Computed values

At the DD-PBE0 on HSE06 geometries level, Ga on In's site next to a vacancy of In in bixbyite In2O3 [Ia-3] (charge 0, spin 1/2, on the In site with 6 O at a mean 2.19 Å and the In site with 6 O at a mean 2.19 Å, about C1 symmetry, nucleus: In with 6 O at 2.13 to 2.45 Å, 2.45 Å from the atom with the most spin) (remark: the isotropic part lacks core polarization) shows an isotropic hyperfine coupling constant a_iso for ¹¹⁵In of -31.4 MHz and an anisotropic ¹¹⁵In hyperfine interaction constant b (A∥ = a + 2b) of 0.62 MHz.
At the DD-PBE0 on HSE06 geometries level, a Li–N defect pair (Li_{Zn}–N_{O}) in InGaZnO4 [#10] (Ga and Zn ordered in rows, charge -1, spin 1/2, on the O site with 2 Ga and 2 Zn at a mean 2.03 Å, about Cs symmetry, nucleus: In with 6 O at 2.15 to 2.22 Å, 3.14 Å from the atom with the most spin) (remark: the isotropic part lacks core polarization) shows an isotropic hyperfine coupling constant a_iso for ¹¹⁵In of -34.6 MHz and an anisotropic ¹¹⁵In hyperfine interaction constant b (A∥ = a + 2b) of -0.30 MHz.